Simulation summary

r2SCAN predicts that Ti4Mo2Ge3C3 [C2/c] has a states at the Fermi level of 0.48 per eV per atom. r2SCAN predicts that ordered La4Sn0.5Ge2.5 [I-4] has a states at the Fermi level of 0.026 per eV per atom. r2SCAN predicts that PdCuAuIn [F-43m] has a states at the Fermi level of 0.31 per eV per atom. r2SCAN gives LaRhAuGa2 [P4/nmm] a states at the Fermi level of 0.76 per eV per atom. r2SCAN predicts that VFe2Ni [P4/mmm] has a states at the Fermi level of 0.51 per eV per atom. r2SCAN+rVV10 predicts that Au3SnSb [P2_1/m] has a states at the Fermi level of 0.28 per eV per atom. r2SCAN+rVV10 gives BaSrRh2Si2 [P4mm] a states at the Fermi level of 0.47 per eV per atom. r2SCAN+rVV10 gives TiTaS4 [C2/m] a states at the Fermi level of 0.37 per eV per atom. r2SCAN gives Y3CBi [P4/mbm] a states at the Fermi level of 0.61 per eV per atom. r2SCAN gives B2 PdCu [Pm-3m] a states at the Fermi level of 0.55 per eV per atom. r2SCAN+rVV10 gives Ba8As5O [I-4] a states at the Fermi level of 0.69 per eV per atom. r2SCAN predicts that Pd2AgAs [Cmcm] has a states at the Fermi level of 0.33 per eV per atom. r2SCAN predicts that BaCa2MgAg4 [R-3m] has a states at the Fermi level of 0.57 per eV per atom. r2SCAN predicts that SrMg2Si2 [P2_1/m] has a states at the Fermi level of 0.15 per eV per atom. r2SCAN predicts that Ti2TaW [Imma] has a states at the Fermi level of 1.29 per eV per atom. r2SCAN gives PdAu6Zn5 [Cmmm] a states at the Fermi level of 0.29 per eV per atom. r2SCAN predicts that Ca11Zn4In9 [Cmmm] has a states at the Fermi level of 0.44 per eV per atom. r2SCAN gives Zr2Ru5AlB2 [P4/mbm] a states at the Fermi level of 0.54 per eV per atom. r2SCAN gives Y3Mg3Cu2Au [P-62m] a states at the Fermi level of 0.80 per eV per atom. r2SCAN gives Sc4AgAl3 [I4/mmm] a states at the Fermi level of 0.60 per eV per atom. r2SCAN predicts that Ca2PtGe2 [P4/mbm] has a states at the Fermi level of 0.23 per eV per atom. r2SCAN predicts that Au6AlSn [C2/m] has a states at the Fermi level of 0.26 per eV per atom. r2SCAN predicts that CrPd3Pt4 [I4/mmm] has a states at the Fermi level of 1.27 per eV per atom. r2SCAN+U+rVV10 predicts that Rb2CrSnBr6 [I4/mmm] has a states at the Fermi level of 0.14 per eV per atom.